Within r²SCAN+SOC, Ti<sub>2</sub>Ag (I4/mmm, No. 139) is found to have a density of states within about 0.4 eV of the Fermi level of 0.736 states/eV per atom. Sc3ZrCo8 (R3m) was studied in r²SCAN+rVV10, where its density of states within about 0.4 eV of the Fermi level equals 1.247 states/eV per atom.